DFT results

InGaZnO4 in a low-density amorphous state at 5.24 g/cm³, Zn atom (bonded to 4 O; 3.80 Å from the defect) at interstitial H (charge +1; as a hydroxyl; nearest metals In at 2.6 Å, In at 2.7 Å, Ga at 3.0 Å, Ga at 3.1 Å and Zn at 3.1 Å)
functional: r2SCAN
remark: such values missed their lab check; a learned potential made the glass
quadrupole coupling C_Q of ⁶⁷Zn: 16.6 MHz
field-gradient asymmetry η: 0.46